Computed values

Calculations on Ga on Ge's site next to a vacancy of O in rutile GeO2 (P42/mnm) (charge 0, spin 1/2, about Cs symmetry, nucleus: Ge with 6 O at 1.88 to 1.90 Å, 3.41 Å from the atom with the most spin) with DD-PBE0 on HSE06 geometries (remark: this charge is never the stable one; the isotropic part lacks core polarization) yield an isotropic ⁷³Ge hyperfine constant of -37.6 MHz and an anisotropic ⁷³Ge hyperfine coupling constant b (A∥ = a + 2b) of -1.24 MHz.
With hybrid DFT (HSE06), we obtain for the antimony–vacancy pair in diamond-cubic Ge (Fd-3m) (at the measured lattice, charge -2, spin 1/2, about Cs symmetry, nucleus: Ge with 4 Ge at 2.45 to 2.49 Å, 4.3 Å from the atom with the most spin, mean of 2 alike) (remark: probably depends on the cell's size; the isotropic part lacks core polarization) an isotropic ⁷³Ge hyperfine constant of -7.91 MHz and an anisotropic ⁷³Ge hyperfine coupling constant b (A∥ = a + 2b) of -2.12 MHz.
With PBEsol on HSE06 geometries, we obtain for substitutional gold on the silicon site in zinc-blende Si0.5Ge0.5 (an ordered alloy, charge +1, spin 1, about C1 symmetry, nucleus: Ge with 3 Si at 2.38 to 2.41 Å and 1 Au at 2.49 Å, 2.49 Å from the atom with the most spin) (remark: the ground state is unsure; the isotropic part lacks core polarization) an isotropic ⁷³Ge hyperfine constant of -10.9 MHz and an anisotropic ⁷³Ge hyperfine coupling constant b (A∥ = a + 2b) of -4.34 MHz.